4H-SiC (space group P63mc), Mg on Si's site next to O on C's site, 4H polytype, charge -1, spin 1/2, on the hexagonal site of C and the quasi-cubic site of Si, about Cs symmetry, nucleus: Si with 3 C at 1.84 Å, with the most spin by PBEsol on HSE06 geometries (remark: the isotropic part lacks core polarization) => ²⁹Si isotropic hyperfine coupling constant -81.2 MHz, anisotropic part b of the silicon-29 hyperfine interaction (where A∥ = a + 2b) -44.3 MHz
diamond (C), silicon–vacancy pair, charge 0, spin 1, about D3d symmetry, nucleus: Si with 6 C at 1.98 to 1.99 Å, part of the defect, 1.98 Å from the atom with the most spin by HSE06 hybrid DFT (remark: the isotropic part lacks core polarization) => ²⁹Si isotropic hyperfine coupling constant 94.9 MHz, anisotropic part b of the silicon-29 hyperfine interaction (where A∥ = a + 2b) -1.67 MHz
beta-Si3N4 (space group P63/m, #176), selenium substitutional on nitrogen, charge -2, spin 1/2, on the N site with 3 Si at a mean 1.74 Å, about C1 symmetry, nucleus: Si with 4 N at 1.69 to 1.75 Å, 5.53 Å from the atom with the most spin by PBEsol on HSE06 geometries (remark: this charge is never the stable one; the isotropic part lacks core polarization) => ²⁹Si isotropic hyperfine coupling constant -22.7 MHz, anisotropic part b of the silicon-29 hyperfine interaction (where A∥ = a + 2b) -1.04 MHz
diamond cubic Si (space group Fd-3m), Zn on Si's site next to interstitial Cr, charge 0, spin 2, about Cs symmetry, nucleus: Si with 4 Si at 2.33 to 2.36 Å, 4.86 Å from the atom with the most spin, mean of 2 alike by HSE06 hybrid DFT (remark: the isotropic part lacks core polarization) => ²⁹Si isotropic hyperfine coupling constant -5.91 MHz, anisotropic part b of the silicon-29 hyperfine interaction (where A∥ = a + 2b) -0.19 MHz
tetragonal HfSiO4 (space group I41/amd, #141), silicon-site vacancy complexed with a titanium substitutional on hafnium, charge -3, spin 1/2, about Cs symmetry, nucleus: Si with 4 O at 1.62 to 1.63 Å, 3.72 Å from the atom with the most spin by HSE06 hybrid DFT (remark: the isotropic part lacks core polarization) => ²⁹Si isotropic hyperfine coupling constant -26.8 MHz, anisotropic part b of the silicon-29 hyperfine interaction (where A∥ = a + 2b) -2.92 MHz
zinc-blende SiGe, sulfur substitutional on silicon, an ordered alloy, charge +1, spin 1/2, about Td symmetry, nucleus: Si with 4 Ge at 2.39 to 2.41 Å, 2.39 Å from the atom with the most spin, mean of 12 alike by PBEsol on HSE06 geometries (remark: the isotropic part lacks core polarization) => ²⁹Si isotropic hyperfine coupling constant 2.51 MHz, anisotropic part b of the silicon-29 hyperfine interaction (where A∥ = a + 2b) 0.13 MHz
low quartz (SiO2), sodium interstitial complexed with a gallium substitutional on silicon, charge +1, spin 1/2, about C1 symmetry, nucleus: Si with 4 O at 1.59 to 1.70 Å, 1.7 Å from the atom with the most spin by DD-PBE0 on HSE06 geometries (remark: HSE06, which gave the structure, may spread the hole too far; the isotropic part lacks core polarization) => ²⁹Si isotropic hyperfine coupling constant 31.0 MHz, anisotropic part b of the silicon-29 hyperfine interaction (where A∥ = a + 2b) -0.63 MHz
zircon (ZrSiO4), oxygen divacancy, charge +1, spin 1/2, about C2v symmetry, nucleus: Si with 4 O at 1.63 to 1.65 Å, 5.47 Å from the atom with the most spin, mean of 2 alike by r2SCAN on HSE06 geometries (remark: the isotropic part lacks core polarization) => ²⁹Si isotropic hyperfine coupling constant -11.7 MHz, anisotropic part b of the silicon-29 hyperfine interaction (where A∥ = a + 2b) -0.49 MHz
C-type Y2O3, silicon substitutional on yttrium, charge +2, spin 1/2, on the Y site with 6 O at a mean 2.28 Å, about C1 symmetry, nucleus: Si with 4 O at 1.68 to 1.69 Å, part of the defect, 2.97 Å from the atom with the most spin by PBEsol on HSE06 geometries (remark: the isotropic part lacks core polarization) => ²⁹Si isotropic hyperfine coupling constant 5.13 MHz, anisotropic part b of the silicon-29 hyperfine interaction (where A∥ = a + 2b) -0.48 MHz
Si2N2O (space group Cmc21), Mn on Si's site, charge -1, spin 2, about C1 symmetry, nucleus: Si with 1 O at 1.62 Å and 3 N at 1.68 to 1.74 Å, 3.01 Å from the atom with the most spin by DD-PBE0 on HSE06 geometries (remark: the isotropic part lacks core polarization) => ²⁹Si isotropic hyperfine coupling constant -6.67 MHz, anisotropic part b of the silicon-29 hyperfine interaction (where A∥ = a + 2b) -0.72 MHz